According to r2SCAN, monoclinic LuGaC (space group P21/m) has a density of electronic states g(E) within roughly 0.4 eV on either side of the Fermi level of 0.114 states/eV per atom, a polycrystalline shear modulus in the Voigt-Reuss-Hill approximation of 86.39 GPa, a VRH-averaged elastic modulus E of 207.5 GPa, a ν (Hill average) of 0.201, a polycrystalline longitudinal sound velocity of 4.938 km s⁻¹ and a polycrystalline transverse sound velocity of 3.021 km s⁻¹.
At the r²SCAN+SOC level, Se substituting for C in Ti2AlC MAX phase (space group P63/mmc) (1 in 8) shows a density of electronic states g(E) within roughly 0.4 eV on either side of the Fermi level of 0.426 states/eV per atom.
At the HSE06 level, Mn substituting for Nb (12-fold site) in Nb3B2 (space group P4/mbm) (8.33% Mn) shows a density of electronic states g(E) within roughly 0.4 eV on either side of the Fermi level of 0.259 states/eV per atom.
According to vdW-DF3-opt2, La4SbP2Se (space group P2/m) has a density of electronic states g(E) within roughly 0.4 eV on either side of the Fermi level of 0.314 states/eV per atom.
At the v2-sregTM level, a neutral Sc vacancy (11-fold site) in Sc5Sn2Sb (space group I4/mcm) (32-atom cell) (remark: doubtful: the average over energy may be far from the value at the Fermi level itself, and can even change the other way) shows a density of electronic states g(E) within roughly 0.4 eV on either side of the Fermi level of 1.081 states/eV per atom.
At the TM level, VMoS2Se2 (space group Cm) shows a density of electronic states g(E) within roughly 0.4 eV on either side of the Fermi level of 0.239 states/eV per atom, a spin polarisation near the Fermi level of -34.80 % and a largest single-site spin moment (m_max) of 0.828 Bohr magnetons.
At the r2SCAN level, a neutral Zn vacancy (next to 8 Au and 4 Zn) in NbAu2Zn3 (space group P4/mmm) (24-atom cell) shows a density of electronic states g(E) within roughly 0.4 eV on either side of the Fermi level of 0.412 states/eV per atom.
According to HSE06, a neutral copper vacancy defect (next to 6 Cu and 6 Zn) in triclinic NiCu7Zn4 (space group P-1) (calculated in a cell of 24 atoms) has a density of electronic states g(E) within roughly 0.4 eV on either side of the Fermi level of 0.248 states/eV per atom.
At the HSE06 level, a neutral cobalt vacancy defect in monoclinic Mg2RuCoSb2 (space group C2/c) (calculated in a cell of 24 atoms) shows a density of electronic states g(E) within roughly 0.4 eV on either side of the Fermi level of 0.339 states/eV per atom and a spin polarisation near the Fermi level of 10.53 %.
According to PBEsol, cobalt on the iron site (site 3 of 4) in tetragonal MnFe9Pt2 (space group P4/mmm) (on 1 of 36 sublattice sites) (remark: doubtful) has a density of electronic states g(E) within roughly 0.4 eV on either side of the Fermi level of 1.250 states/eV per atom, a spin polarisation near the Fermi level of -11.37 %, a total magnetization of the cell of 61.41 Bohr magnetons and a largest single-site spin moment (m_max) of 2.580 Bohr magnetons.
At the PBEsol level, nickel on the iridium site in triclinic BaIrO5 (space group P-1) (on 1 of 4 sublattice sites) shows a density of electronic states g(E) within roughly 0.4 eV on either side of the Fermi level of 0.472 states/eV per atom, a spin polarisation near the Fermi level of -27.02 %, a total magnetization of the cell of 2.327 Bohr magnetons and a largest single-site spin moment (m_max) of 0.581 Bohr magnetons.
At the LDA level, Pd substituting for Cu (site 1 of 4) in PtAg3Cu4 (space group Pmm2) (25% Pd) shows a density of electronic states g(E) within roughly 0.4 eV on either side of the Fermi level of 0.402 states/eV per atom.
At the HSE06 level, a neutral Si-on-Co antisite in TiCoSi (space group P4/nmm) (24-atom cell) shows a density of electronic states g(E) within roughly 0.4 eV on either side of the Fermi level of 0.391 states/eV per atom.
According to HSE06, silicon on the gallium site (10-fold site) in rhombohedral ScIr2Ga4 (space group R-3m) (on 1 of 16 sublattice sites) has a density of electronic states g(E) within roughly 0.4 eV on either side of the Fermi level of 0.339 states/eV per atom.
According to r2SCAN, monoclinic Hf2Ti4In3 (space group C2/m) has a density of electronic states g(E) within roughly 0.4 eV on either side of the Fermi level of 0.876 states/eV per atom.
According to r2SCAN, SnSi3C2Ge2 (space group Fmm2) has a density of electronic states g(E) within roughly 0.4 eV on either side of the Fermi level of 0.237 states/eV per atom.